First-principles data

Compound	Symmetry	Method	Cu-site Vzz [×10²¹ V/m²]	Asymmetry parameter η of the Cu EFG tensor	Absolute value of eQV_zz/h at the copper nucleus [MHz]	Cu NQR frequency ν_NQR (highest line) [MHz]
PtCu4	I4/m	r²SCAN	1.69	0.59	8.97	4.74